DFT results

According to harmonic transition-state theory on rev-vdW-DF2, the step in which adsorbed AlH(CH3)2Cl and adsorbed Ti(CH3)Cl2 react to give adsorbed Al(CH3)2Cl and adsorbed TiH(CH3)Cl2 on Al-terminated Al3Ti(110) (remark: this method missed its lab check on barriers; an adsorbate has partly split; the program warned about an electronic state; only an estimate, as no saddle converged) has a log10 k_b (s⁻¹ per site, unit coverages) at 300 °C of 1.4.

According to harmonic transition-state theory on r2SCAN+rVV10//rev-vdW-DF2, the reaction of adsorbed N2H4 with adsorbed Cl to give adsorbed NH2NH and adsorbed HCl on Mo(110) pre-covered with 5.3 Cl atoms per nm² (1.12 nm² cell) (remark: the same calculation in rev-vdW-DF2 missed its lab check on clean surfaces' barriers; an adsorbed state may be short-lived; the layer rearranges into a higher form than its reference, and a lower one may exist) has a log10 k_b (s⁻¹ per site, unit coverages) at 300 °C of 9.8.

At the harmonic transition-state theory on rev-vdW-DF2 level, the reaction RuO(cymene)* → RuO* + cymene* on Ru(10-15) (cymene: p-cymene) (remark: this method missed its lab check on barriers; the path may not begin at the reactant's pose) shows a log10 k_b (s⁻¹ per site, unit coverages) at 300 °C of 8.1.

According to harmonic transition-state theory on rev-vdW-DF2, the reaction of adsorbed SiH4 with adsorbed Cl to give adsorbed SiH3 and adsorbed HCl on Rh(111) pre-covered with 6.0 Cl atoms per nm² (1.01 nm² cell) (remark: this method missed its lab check on clean surfaces' barriers; a bond is so stretched that an adsorbate may be little more than its pieces; an adsorbed state may be short-lived) has a log10 k_b (s⁻¹ per site, unit coverages) at 300 °C of 6.5.

According to harmonic transition-state theory on r2SCAN+rVV10//rev-vdW-DF2, splitting of surface-bound SiIOC(CH3)(CHC(CH3)(O)) into acac* and SiI* on the Co/Si-terminated (100) facet of CoSi (acac: acetylacetonate) (remark: the same calculation in rev-vdW-DF2 missed its lab check on barriers; the saddle has no imaginary mode on a rigid slab; close to its periodic image, so may depend on the cell's size; the barrier may be too low, as DFT didn't follow the whole path; the slab's lower magnetic state isn't used) has a log10 k_b (s⁻¹ per site, unit coverages) at 300 °C of 5.8.

At the harmonic transition-state theory on optB88-vdW//rev-vdW-DF2 level, the dissociation step *Al(CH3)Cl2 → *AlCl2 + *CH3 on the (110) facet of W (remark: the same calculation in rev-vdW-DF2 missed its lab check on barriers; a pose with a barely broken bond is lower; no saddle, as the path falls straight to the products) shows a log10 k_b (s⁻¹ per site, unit coverages) at 300 °C of 9.7.

At the harmonic transition-state theory on r2SCAN+rVV10//rev-vdW-DF2 level, Mo(NH2)Cl* rearrangement to Mo(HCl)(NH)* over Mo/N-terminated β-Mo2N(001) (remark: the same calculation in rev-vdW-DF2 missed its lab check on barriers) shows a 300 °C reverse rate constant, log10(k/s⁻¹) of 12.7.

At the harmonic transition-state theory on rev-vdW-DF2 level, the reaction of adsorbed RuCl2(CO)3 with adsorbed Al to form adsorbed RuCl(CO)3 and adsorbed AlCl on the Al-terminated (100) facet of RuAl (remark: this method missed its lab check on barriers) shows a log10 k_b (s⁻¹ per site, unit coverages) at 300 °C of 7.5.

According to harmonic transition-state theory on RPBE//rev-vdW-DF2, the reaction Al(CH3)3* + ScCl3* → Al(CH3)3Cl* + ScCl2* on Al/Sc-terminated Al3Sc(111) (remark: an adsorbate has partly split; a lower minimum than the products' lies just after the saddle; only an estimate, as no saddle converged) has a log10 k_b (s⁻¹ per site, unit coverages) at 300 °C of 10.7.

According to harmonic transition-state theory on r2SCAN+rVV10//rev-vdW-DF2, the reaction CoCp2* + H* → Co(Cp)* + CpH* on Al/Co-terminated CoAl(110) (remark: the same calculation in rev-vdW-DF2 missed its lab check on barriers; the energy of spin polarization is rev-vdW-DF2's; may be too high, as its change with spin is borrowed; the path may rise further; a lower path, on which other bonds change too, may exist; only an estimate, as no saddle converged; the slab's lower magnetic state isn't used) has a log10 k_b (s⁻¹ per site, unit coverages) at 300 °C of -12.6.

At the harmonic transition-state theory on rev-vdW-DF2 level, SiH3SiH2* dissociation to SiH3* + SiH2* on Mo3Si(110)-Si (remark: this method missed its lab check on barriers) shows a log10 k_b (s⁻¹ per site, unit coverages) at 300 °C of 6.9.

At the harmonic transition-state theory on RPBE//rev-vdW-DF2 level, the reaction Al(CH3)3* + CuCl* → Al(CH3)3Cl* + Cu* on Al-terminated θ-CuAl2(001) (remark: the surface itself rearranges) shows a log10 k_b (s⁻¹ per site, unit coverages) at 300 °C of 9.6.

According to harmonic transition-state theory on r2SCAN+rVV10//rev-vdW-DF2, the dissociation step *Ir(CO)4 → *Ir(CO)3 + *CO on the (111) facet of Ir (remark: the same calculation in rev-vdW-DF2 missed its lab check on barriers) has a log10 k_b (s⁻¹ per site, unit coverages) at 300 °C of 5.3.

At the harmonic transition-state theory on r2SCAN+rVV10//rev-vdW-DF2 level, the reaction cyclo[CCHCHCHCH]* → CHCHCHCHC* on Si-terminated tetragonal MoSi2(112) (remark: the same calculation in rev-vdW-DF2 missed its lab check on barriers; the surface itself rearranges; the barrier may be too low, as DFT didn't follow the whole path) shows a 300 °C reverse rate constant, log10(k/s⁻¹) of 3.4.

At the harmonic transition-state theory on r2SCAN+rVV10//rev-vdW-DF2 level, the reaction CHCC* → CH* + C2* on Si-terminated NbSi2(10-12) (remark: the same calculation in rev-vdW-DF2 missed its lab check on barriers) shows a log10 k_b (s⁻¹ per site, unit coverages) at 300 °C of 3.8.

At the harmonic transition-state theory on RPBE//rev-vdW-DF2 level, the reaction SiClI2* → SiI2* + Cl* on Si-terminated tetragonal WSi2(112) (remark: a pose with a barely broken bond is lower; no saddle was found on the path) shows a log10 k_b (s⁻¹ per site, unit coverages) at 300 °C of 5.6.

At the harmonic transition-state theory on rev-vdW-DF2 level, the reaction Si2H6* → SiH3SiH2* + H* on Si-terminated C54-TiSi2(111) precovered with 4.4 CH3CH(CH3)O per nm² (1.36 nm² cell) (remark: this method missed its lab check on clean surfaces' barriers; the surface itself rearranges; the layer rearranges into a higher form than its reference, and a lower one may exist; an adsorbed state may be short-lived; the layer has a lower arrangement that the search missed; counts from the reactant's rearranged layer; the top may be too high, as its layer is in a higher form than the reactant's; the search may have missed a lower arrangement of the layer; the barrier may be far too high, as the top wasn't joined to the reactant; no saddle, as the path falls straight to the products; further bonds break past the saddle) shows a log10 k_b (s⁻¹ per site, unit coverages) at 300 °C of 7.1.

At the harmonic transition-state theory on r2SCAN+rVV10//rev-vdW-DF2 level, the step in which adsorbed Al(C2H5)2 and adsorbed TaBr5 react to give adsorbed Al(C2H5)2Br and adsorbed TaBr4 on Al-terminated Al3Ta(110) (remark: the same calculation in rev-vdW-DF2 missed its lab check on barriers) shows a log10 k_b (s⁻¹ per site, unit coverages) at 300 °C of -1.2.

According to harmonic transition-state theory on RPBE//rev-vdW-DF2, SiH2I_ad → SiHI_ad + H_ad on δ-Ni2Si (100) (Ni-terminated, axes b < a < c) has a log10 k_b (s⁻¹ per site, unit coverages) at 300 °C of 10.5.

At the harmonic transition-state theory on RPBE//rev-vdW-DF2 level, the reaction SiCl4* → SiCl3* + Cl* on Si-terminated CoSi2(111) shows a log10 k_b (s⁻¹ per site, unit coverages) at 300 °C of -2.4 and a log10 of the fraction of gas-phase collisions with the surface that lead to reaction at 300 °C of -17.9.

According to harmonic transition-state theory on RPBE//rev-vdW-DF2, the reaction CCN* → CN* + C* on Ni/Si-terminated NiSi(111) (remark: the surface itself rearranges) has a log10 k_b (s⁻¹ per site, unit coverages) at 300 °C of -1.9.

According to harmonic transition-state theory on rev-vdW-DF2, CH3CH2C(O)CHCHCHCH(a) → CH3CHC(O)CHCHCHCH(a) + H(a) on the Ni(111) facet (remark: this method missed its lab check on barriers; close to its periodic image, so may depend on the cell's size) has a log10 k_b (s⁻¹ per site, unit coverages) at 300 °C of 8.2.

At the harmonic transition-state theory on optB88-vdW//rev-vdW-DF2 level, NH2(ad) + O(ad) → NH(ad) + OH(ad) on IrSi(011) (Si termination, b < a < c) (remark: the same calculation in rev-vdW-DF2 missed its lab check on barriers) shows a log10 k_b (s⁻¹ per site, unit coverages) at 300 °C of 12.9.

According to harmonic transition-state theory on rev-vdW-DF2, the reaction Al(EtCp)(CH3)2* → Al(CH3)2* + (EtCp)* on Al/Ni-terminated NiAl(110) (remark: this method missed its lab check on barriers; no saddle was found on the path) has a log10 k_b (s⁻¹ per site, unit coverages) at 300 °C of 8.8 and a log10 of the fraction of gas-phase collisions with the surface that lead to reaction at 300 °C of 0.0.